| Compound | Case | Functional | Remark | Result |
|---|---|---|---|---|
| a-InGaZnO (In:Ga:Zn = 1:1:2) | Ga atom (bonded to 4 O at 1.82 to 1.86 Å), sample 2, generated by quenching, no defect introduced | LAK on r2SCAN geometries | such values missed their lab check; a learned potential made the glass | ⁷¹Ga quadrupolar coupling constant C_Q 17.5 MHz |
| K atom inserted into amorphous La2Si2O7 | net charge +1, Fermi energy at midgap, cell average over ground-state sites | r2SCAN | not checked against measurements; a learned potential made the glass | E_sol (ref. bulk K) -1.71 eV; formation energy with μ_K set to the energy of an isolated K atom -2.55 eV |
| 4-atom Ag cluster on the Ti(0001) surface | lowest-energy isomer identified, without surface reaction | RPBE | the same calculation in r2SCAN+rVV10 missed its lab check; a larger cell may hold a lower, longer shape; the slab's magnetism may be an artefact | energy gain per atom on clustering of isolated adatoms (positive if clustering is favorable) 0.04 eV; energy to remove one atom from the cluster as an isolated adatom 0.00 eV; energy per atom relative to the bulk metal -0.43 eV; binding energy per atom relative to free atoms (positive = bound) 2.45 eV; reaction energy for dissociation into adsorbed fragments of 2 and 2 atoms -0.04 eV |
| bare W(110) surface versus an amorphous Si3N4 surface with 4.3 NH2 per nm² and 4.3 NH per nm² | initial uptake of bis(ethylbenzene)molybdenum after the inhibitor (dimethylamino)trimethylsilane (100 Pa; a layer with a one-molecule gap in each cell wherever it stays), under 10 Pa of precursor | transition-state theory on rev-vdW-DF2//r2SCAN+rVV10 (no better than guessing on published processes) | this method missed its lab check on sticking probabilities; first steps on ideal surfaces, not a film's selectivity; one patch of a glass that a learned potential made; the slab has a lower form; this approach missed its lab check on selectivity; uptake on Si3N4 is rough; uptake on W(110) may be too high | log10[uptake rate on W(110) / uptake rate on Si3N4] at 150 °C 19.3; log10[uptake rate on W(110) / uptake rate on Si3N4] at 250 °C 16.9; log10[uptake rate on W(110) / uptake rate on Si3N4] at 350 °C 15.3 |
| one K atom on free-standing graphene with a six-atom hole (one ring) whose 6 rim atoms each carry one F | - | HSE06+rVV10 on r2SCAN+rVV10 geometries | not checked against measurements | Eb for penetration through the sheet, from the landing site 2.05 eV |
| α-cristobalite SiO2(101) with OSiMe3 and OH coverages of 2.4 and 2.4 nm⁻² | O atom (in O4Ru; bonded to Ru, and to Si of the surface) of reacted RuO4 (turned into CH3O4Ru (with CH3 from the slab, on Si)), coverage = 0.61/nm2 | r2SCAN ΔSCF on r2SCAN+rVV10 geometries | its lab check passed, but had no case like this; one of several forms of this termination; other products may be lower | O 1s core-level binding energy (CLBE, from the surface's pre-adsorption vacuum level, aligned to one measured peak) 536.44 eV; XPS chemical shift of O 1s from the substrate component -0.82 eV; ΔBE_initial(O 1s) vs. substrate peak 0.34 eV; core-hole screening contribution to the O 1s BE shift relative to the substrate signal -1.16 eV |
| CCCHCHCCHO* → CCCHCHCCO* + H* on Mo(111) | - | rev-vdW-DF2 | - | r(C···H) of the scissile bond in the transition structure 1.48 Å; ν‡ (magnitude of the imaginary frequency, fixed slab) 741 cm-1; q_Bader(ads) at the TS -3.17 e; ZPE correction to the forward barrier -0.15 eV |
| Ti(OMe)4 adsorbed on Si(100)-(2×1), with one Cl on each dimer atom | coverage 0.85 per nm², reacted: TiC4H12O4Cl (with Cl from the surface, on Si) | HSE06-D3//r2SCAN+rVV10 | not checked against measurements; counts from the monomer, though the vapour can be largely dimers; other products may be lower | adsorption energy with surface reaction, referenced to the gas-phase molecule (exothermic negative) -0.81 eV |
| O vacancy near the interfaces of Hf0.5Zr0.5O2 over SiO2 on Si(001) | 4.7 Å into the amorphous Hf0.5Zr0.5O2 from interface 3, the second interface of SiO2 with Hf0.5Zr0.5O2, at a site bonded to 2 Hf + 1 Zr, Fermi level at the VBM of Si, against O2 molecules | r2SCAN | one site in one model; includes a wider rearrangement of the stack; not converged with the cell's size; not checked against measurements | E_f (q = +1) 6.36 eV |
| [CeF4(H2O)2]− in water | distorted octahedral geometry, doublet spin state | ωB97M-V/SMD//B3LYP-D4 with no outer waters | - | IAO partial charge of Ce 1.42 e; ⟨q_IAO⟩ of the F ligands -0.64 e; mean IAO partial charge on the H₂O ligands 0.07 e; IAO partial charge of the most positively charged hydrogen atom 0.418 e; integrated spin density on Ce 1.01 |
| substitutional N at the Ni site 0.5 Å below the Ni/Si-terminated NiSi(111) surface | indexed with b < a < c, N off-site after relaxation | rev-vdW-DF2 | this method missed its lab check on pure metals | E_f(N_Ni) vs. NH3(g) − 3/2 H2(g) and FM solid Ni 0.70 eV; energy of the impurity at this site relative to the same kind of site 4.0 Å deep (negative means more stable here) -1.59 eV |
| amorphous Ta2O5 with 4.7 OH per 100 Å² of surface | reaction O-H* + MoOCl4 → O-MoOCl3* + HCl, lateral cell area 1.27 nm², under 10 Pa of gas | transition-state theory on r2SCAN+rVV10 | this method missed its lab check on sticking probabilities; a lower path may exist; a proton moves first, over the path's highest saddle; includes a surface proton's move; one patch of a glass that a learned potential made; other bonds change too; the slab has a lower form | Arrhenius activation energy of the reaction from the adsorbed state at 250 °C 0.20 eV; log10 of the prefactor of the reaction from the adsorbed state in s⁻¹ at 250 °C 12.6; log10[k(250 °C)/s⁻¹] for the adsorbed precursor state reacting 10.6 |